First-principles data

trigonal HgAlTeBr (space group P3m1)
functional: r2SCAN+rVV10
electron effective mass in the ab plane: 0.26 mₑ
conduction-band effective mass along c: 0.78 mₑ

orthorhombic Ru5PtGa6 (space group Immm), 99Ru Mössbauer parameters
functional: r2SCAN
mean isomer shift δ with respect to metallic ruthenium: -0.63 mm/s

orthorhombic RaGdCuTe3 (space group Cmcm)
functional: r2SCAN+rVV10
atomic volume: 32 Å3/atom

benitoite-type BaTiGe3O9
functional: r2SCAN
energy offset between the first and second valence bands: 0.04 eV

monoclinic Ca2YZrAs4 (space group P2/m)
functional: r2SCAN
atomic volume: 24 Å3/atom

monoclinic LaAuSn2 (space group P21/m)
functional: r2SCAN
theoretical Eg: 0.0 eV

Sc2Cu3Ga (space group Fmmm)
functional: r2SCAN
CIE 1976 lightness: 78
a* (CIELAB colour): 8
b*: 9
C*: 12

triclinic W4PCl11 (space group P1)
functional: HSE06
theoretical Eg: 1.3 eV

Ba2LaVO6 (space group Fm-3m)
functional: r2SCAN
V 3d orbital occupancy per atom: 2.8
normalized first moment of the occupied V 3d projected density of states about the VBM: -3.32 eV
O 2p orbital occupancy per atom: 5.0
normalized first moment of the occupied O 2p projected density of states about the VBM: -1.75 eV

orthorhombic CoTe2O5 (space group Pnma)
functional: r2SCAN+U
size of the spin moment per cobalt atom with spin-orbit interaction included: 2.60 μB

tetragonal BaAuTe2 (space group I-42d)
functional: r2SCAN+rVV10
Te 5p orbital occupancy per atom: 4.8
centre of gravity of the occupied Te 5p states with respect to the Fermi energy: -2.61 eV

VCr2Mn (space group I4/mmm)
functional: r2SCAN
net spin moment: 0.0 μB per atom

K2TlCdCl5 (space group Immm)
functional: r2SCAN+rVV10
K 3p orbital occupancy per atom: 6.0
normalized first moment of the occupied K 3p projected density of states about the VBM: -11.55 eV
Tl 6s orbital occupancy per atom: 2.0
normalized first moment of the occupied Tl 6s projected density of states about the VBM: -3.28 eV
Tl 6p orbital occupancy per atom: 0.6
Cd 4d orbital occupancy per atom: 10

orthorhombic Na2ScCl5 (space group Cmcm)
functional: r2SCAN+rVV10
electric field gradient Vzz at Na: -0.51 ×10²¹ V/m²
ηQ(Na): 0.80
magnitude of the Na quadrupole coupling constant: 1.28 MHz
highest nuclear quadrupole resonance frequency of sodium: 0.706 MHz
electric field gradient Vzz at Sc: 4.57 ×10²¹ V/m²
ηQ(Sc): 0.09

monoclinic Rb3La2PaSe6 (space group C2/m)
functional: r2SCAN+rVV10
size of the spin moment per protactinium atom with spin-orbit interaction included: 1.14 μB

orthorhombic Ni2AuSn (space group Pmmn)
functional: r2SCAN
CIE 1976 lightness: 71
a* (CIELAB colour): 2
b*: -1
C*: 2